{"compound": "As dangling bond (backed by one Al, one Ga and one In) with added NH2 near the interface of Al2O3 on As-terminated In0.5Ga0.5As(001)", "system": "0.8 Å into the In0.5Ga0.5As from interface 2, the lower As-terminated (001) face of In0.5Ga0.5As against Al2O3", "method": "DFT-r2SCAN", "remark": "one site in one model; shallow levels aren't counted; a lower structure may be missing; the passivant also bonds to other atoms", "stable charge state q for EF anywhere in the In0.5Ga0.5As band gap [e]": 0.00}